1. BiZrO4 (space group P-1): HSE06 calculated minimum vertical gap between the valence and conduction bands 2.26 eV
2. O1 V8 (space group I4/mmm): r2SCAN cell volume per atom 12.5 A^3/atom
3. HfPdAl (space group Amm2), (010) surface: r2SCAN vacuum work function 4.33 eV
4. Ba3 F8 Pb1 (space group I4/mmm): derived from G₀W₀@HSE06 one-shot GW bandgap correction ΔE$_{g}$ on top of HSE06 2.20 eV
5. As2 Ca1 Ni1 (space group P2$_{1}$/m): r2SCAN magnetic moment per atom 0.00 μB per atom
6. mullite-type Al$_{5}$O$_{6}$(BO$_{3}$), (010) surface plane: r2SCAN+rVV10 surface energy σ 1.62 J/m2
7. Fe2 K3 Se4 (space group Pnma): HSE06 calculated E$_{g}$ 2.42 eV
8. NaSCN (sodium sulfocyanate) (space group Pnma), (211) surface plane: r2SCAN surface energy σ 0.19 J/m2
9. Ir2 Si1 Y2 (space group C2/c): r2SCAN calculated E$_{g}$ 0.00 eV
10. Be1 Na1 P1 (space group P6$_{3}$/mmc): r2SCAN E$_{form}$ -0.59 eV per atom
11. K2SbF5 (space group Cmcm): r2SCAN E$_{form}$ -2.83 eV per atom
12. O10 Sn3 Ti2 (space group Cmm2): r2SCAN bulk modulus B 218 GPa
13. chalcopyrite BeSnP$_{2}$: r2SCAN bulk modulus B 79 GPa
14. KRuO4 (space group I41/a): r2SCAN E$_{form}$ -1.23 eV per atom
15. P4 Ru1 Si4 (space group P1): HSE06 calculated minimum vertical gap between the valence and conduction bands 2.42 eV
16. Pd1 Sb1 Sr1 (space group Pnma): PBEsol magnetic moment per atom 0.00 μB per atom
17. ScAlTe3 (space group Cmc21): r2SCAN+rVV10 modulus of elasticity in shear 16 GPa, Young's modulus E 41 GPa
18. ordered LiTe$_{0.5}$S$_{1.5}$ (space group P2$_{1}$/c): r2SCAN bulk modulus B 26 GPa
19. Gd3CuO6 (space group Cmc21): the RPA on the spins' coupling (on r2SCAN+U's orbitals) E$_{AFM}$ − E$_{FM}$ (RPA) -9 meV per magnetic atom
20. half-Heusler TiPtGe (space group F-43m), (100) surface: r2SCAN surface energy σ 2.17 J/m2
21. As1 Cu3 Te4 (space group I$\bar{4}$2m): r2SCAN+rVV10 calculated E$_{g}$ 0.00 eV
22. Fe1 Ga2 Ni9 (space group P4/mmm): r2SCAN E$_{form}$ -0.23 eV per atom
23. BaCaMgAs2 (space group Cmc21): diffusion Monte Carlo on cohesion (with LDA's fixed nodes) DMC atomization energy per atom 3.48 eV per atom
24. Ca3Hf2O7 (space group Ccce): HSE06 calculated E$_{g}$ 5.54 eV